DFT results

Task: estimate the GGA-PBEsol result for NiSe (nickel monoselenide) (P63/mmc) (fixed NiS cell).
Answer: mean distance to the nearest neighbour 2.340 Å and mean distance from the Se site to its 6 nearest neighbours 2.340 Å

Task: estimate the r²SCAN result for a 2D slab of BiGe2SbS5.
Answer: mean distance to the nearest neighbour 2.700 Å, height between the outermost atoms 12.80 Å, lattice constant a 3.903 Å and mean distance from the Bi site to its 6 nearest neighbours 2.840 Å

Task: estimate the GGA-PBE result for Cs3Rb3O2Br2 (Fmmm) (+3% biaxial strain in the (001) plane, other dimensions held).
Answer: mean distance to the nearest neighbour 3.155 Å, shortest distance from Br to its first shell of neighbours 4.117 Å and longest distance from Br to its first shell of neighbours 4.176 Å

Q: What does GGA-PBE give for WMo3Ni4 (P-6m2) (on the lattice of WMo3Ru4)?
A: The mean distance to the nearest neighbour is 2.737 Å and the mean distance from the Ni site to its 12 nearest neighbours is 2.758 Å.

Task: estimate the r²SCAN result for K2TaBiO6 (Pm) (fixed K2TaNbO6 cell).
Answer: mean distance to the nearest neighbour 2.145 Å and mean distance from the Bi site to its 6 nearest neighbours 2.023 Å

Task: estimate the GGA-PBEsol result for CsSrCl3 (cesium strontium chloride) (Cm) (uniaxial ε_[100] = +1.5%, ε⊥ = 0).
Answer: mean distance to the nearest neighbour 2.984 Å and shortest distance from Cs to its first shell of neighbours 3.644 Å

Q: What does GGA-PBE give for Ti2CSn (P63/mmc) (fixed Hf2CSn cell)?
A: The mean distance to the nearest neighbour is 2.456 Å and the mean distance from the Ti site to its 3 nearest neighbours is 2.212 Å.

Q: What does rev-vdW-DF2 give for BAs (boron monoarsenide) (P63/mmc) (uniaxial ε_[11-20] = +4.5%, ε⊥ = 0)?
A: The mean distance to the nearest neighbour is 1.977 Å, the shortest distance from As to its first shell of neighbours is 1.977 Å and the longest distance from As to its first shell of neighbours is 2.016 Å.

Task: estimate the GGA-PBEsol result for ferroelectric orthorhombic zirconium(IV) oxide (biaxially strained by +1% in the (001) plane, cell otherwise fixed).
Answer: mean distance to the nearest neighbour 2.073 Å, shortest distance from O to its first shell of neighbours 2.045 Å and longest distance from O to its first shell of neighbours 2.283 Å

Q: What does r²SCAN give for ordered GaAs0.5Sb0.5 (P3m1) (fixed In2AsSb cell)?
A: The mean distance to the nearest neighbour is 2.687 Å and the mean distance from the Ga site to its 4 nearest neighbours is 2.746 Å.

Task: estimate the rev-vdW-DF2 result for GeZnSe2 (P4mm) (at 6 GPa) (remark: doubtful).
Answer: mean distance to the nearest neighbour 2.530 Å and mean distance from the Se site to its 4 nearest neighbours 2.585 Å

Task: estimate the GGA-PBE result for alpha-zirconium (uniaxial ε_[11-20] = +2%, ε⊥ = 0).
Answer: mean distance to the nearest neighbour 3.196 Å, shortest distance from Zr to its first shell of neighbours 3.196 Å and longest distance from Zr to its first shell of neighbours 3.298 Å

Q: What does GGA-PBEsol give for ordered W0.5Mo1.5NiPt (Pmm2) (fixed WMo3Ir2Pt2 cell)?
A: The mean distance to the nearest neighbour is 2.720 Å and the mean distance from the Ni site to its 12 nearest neighbours is 2.745 Å.

Q: What does PBE+D3(BJ) give for ordered W0.5Mo0.5SSe (P3m1) (uniaxial ε_[11-20] = +2%, ε⊥ = 0)?
A: The mean distance to the nearest neighbour is 2.457 Å, the shortest distance from Mo to its first shell of neighbours is 2.404 Å and the longest distance from Mo to its first shell of neighbours is 2.534 Å.

Task: estimate the GGA-PBE result for HfO2 (Pca21) (+1% uniaxial strain along [100], other dimensions held).
Answer: mean distance to the nearest neighbour 2.068 Å, shortest distance from Hf to its first shell of neighbours 2.040 Å and longest distance from Hf to its first shell of neighbours 2.304 Å

Q: What does r²SCAN give for wurtzite indium monoarsenide (P63mc)?
A: The mean distance to the nearest neighbour is 2.643 Å, the lattice constant a is 4.310 Å, the lattice constant c is 7.085 Å and the mean distance from the In site to its 4 nearest neighbours is 2.645 Å.
In the lab, it shows a = 4.274 Å (wurtzite).